First-principles data

| Formula | Space group | System | Functional | Result |
|---|---|---|---|---|
| ordered Cd₀.₅Zn₀.₅S | R3m, #160 | +4.5% [0001]/[11-20] shear strain | r2SCAN | lowest zone-center optical phonon frequency (negative if imaginary) 31.92 1/cm |
| WNi2 | Cmcm | - | SevenNet-0 (machine-learned potential) | lowest zone-center optical phonon frequency (negative if imaginary) 102.3 1/cm |
| Nb₄Rh₄Ga₂BiSb | I-4, #82 | - | r2SCAN | lowest zone-center optical phonon frequency (negative if imaginary) 94.32 1/cm |
| PbGeSn2S3Se | Pm | - | PBEsol | lowest zone-center optical phonon frequency (negative if imaginary) 42.78 1/cm |
| CaPtSiGe₂ | I4mm, #107 | (110) biaxial strain, ε = -1.2% | HISS | lowest zone-center optical phonon frequency (negative if imaginary) 109.0 1/cm |
| CoNiB₂ | Pmn2₁, #31 | - | PBEsol | lowest zone-center optical phonon frequency (negative if imaginary) 191.1 1/cm; dimensionless electron–phonon coupling λel-ph 0.261; electronic mean free path ℓ at 300 K 6.931 nm |
| ZrNbAs | I4/mmm | -0.8% biaxial strain in the (001) plane | PET-OMAD-S (machine-learned potential) | lowest zone-center optical phonon frequency (negative if imaginary) 96.76 1/cm |
| Ca₄As₂HI | R-3m, #166 | - | r2SCAN | lowest zone-center optical phonon frequency (negative if imaginary) 51.57 1/cm; one-third of the trace of the high-frequency dielectric tensor 5.994; long-wavelength refractive index n∞ averaged over polarisation directions 2.448; birefringence n∥ − n⊥ relative to the optic axis -0.050 |
| BeMg₃SeTe₃ | P3m1, #156 | - | HSE06 | lowest zone-center optical phonon frequency (negative if imaginary) 33.41 1/cm |
| L12 Pd₃Sn | - | (001) biaxial strain, ε = +1.2% | PET-OMat-S (machine-learned potential) | lowest zone-center optical phonon frequency (negative if imaginary) 96.37 1/cm |
| LiI (lithium iodide) | P-3m1, #164 | - | rVV10 | lowest zone-center optical phonon frequency (negative if imaginary) 45.67 1/cm |
| FeB-type titanium monosilicide | Pnma, #62 | +2.25% [100]/[010] shear strain | r2SCAN | lowest zone-center optical phonon frequency (negative if imaginary) 173.8 1/cm |